Calculated properties

r2SCAN with HSE06 band edges run on spinel MgSc2Se4 (Fd-3m, #227), Co substitutional on Mg finished: unpaired electrons (charge 0) = 3, unpaired electrons (charge -1) = 2
r2SCAN with HSE06 band edges run on SrCu2GeSe4 (Ama2, #40), Sb substitutional on Ge finished: unpaired electrons (charge +1) = 0.00, unpaired electrons (charge 0) = 1, unpaired electrons (charge -1) = 0.00